## CsF3Ge in R3m, compare: mixture
LDA results
volume V calculated within the local density approximation (LDA): 18.63 Å³/atom
LDA formation energy: -2.620 eV per atom

## rhombohedral double perovskite Ba2BiO6Ta, compare: mixture
LDA results
volume V calculated within the local density approximation (LDA): 15.12 Å³/atom
LDA formation energy: -2.871 eV per atom

## CrO6Rb3Sc2 in C2/m, compare: mixture
LDA results
volume V calculated within the local density approximation (LDA): 13.24 Å³/atom
LDA formation energy: -2.636 eV per atom
LDA max. site moment: 2.34 Bohr magnetons

## Bi9Mg14PmSn in P-1, compare: mixture
LDA results
remark: 4f levels left out
volume V calculated within the local density approximation (LDA): 29.61 Å³/atom
LDA formation energy: -0.257 eV per atom